Calculated properties

r²SCAN run on Li₂Mg₂Nb₅Ir₅Zn₄Ga₂ in Imm2 finished: volume = 14.8 Å³/atom